crystal  space group  case  functional  remark  result
(11-20) hexagonal InKO2 surface  P63/mmc  5.0 Å film  MACE-MPA-0+D3(BJ) (machine-learned potential)  -  surface energy 1.1 J/m²
rhombohedral CaMg2Pt9  R-3m  neutral V_Pt (12-fold site), 36-atom cell, from the pure elements  PBEsol  doubtful: it relaxed to a cell whose proportions differ from the given one's by over 8%  formation energy 0.8 eV
monoclinic Ga8S7Se  Cm  -  GW (G0W0 from PBEsol)  -  computed band gap 2.2 eV
(010) orthorhombic Ni5Si2 surface  Cccm  11.0 Å film  r²SCAN  -  surface energy 2.3 J/m²
(010) wolframite-type magnesium molybdate surface  P2/c  11.4 Å film  r²SCAN+D3(BJ)-ATM  -  ionization potential 7.2 eV
(10-10) hexagonal B6MgSc2 surface  P6/mmm  18.6 Å film  WC  doubtful: it includes the strain energy of another functional's geometry  surface energy 3.3 J/m²
tetragonal AuMn2Zr3  P4/mmm  neutral V_Zr (14-fold site), 24-atom cell  PBEsol  -  density of states within about 0.4 eV of the Fermi level 1.023 states/eV per atom; spin polarisation near the Fermi level -30.81 %; net spin moment of the cell 5.116 μB; largest spin moment on one atom 0.899 μB
trigonal CaMg5Se6  P31m  -  r²SCAN  -  mean electron effective mass 0.23 electron masses
tetragonal HfN5TiZr3  I4mm  -  PBEsol  -  bulk modulus 273 GPa
Ti2W2CN  I-4m2  (100) surface, 4.2 Å film  optPBE-vdW  -  density of states within about 0.2 eV of the Fermi level 0.718 states/eV per atom
tetragonal Co2NiPt  P4/mmm  neutral Co_Pt, 32-atom cell, from the pure elements  GAM  doubtful: it includes the strain energy of another functional's geometry  formation energy 0.2 eV
monoclinic Ge4Hf4NiPdPt2  Cm  -  BLYP  doubtful: it includes the strain energy of another functional's geometry  formation energy -0.8 eV per atom